Calculated properties

Compound & Functional & Remark & Energy change on exchange with a surface atom [eV] \\
\hline
single Co adatom on the Ta(110) surface alloy with 25 at.% Ga in the outermost layer & r²SCAN+rVV10 & the added element's arrangement is assumed & -0.428 \\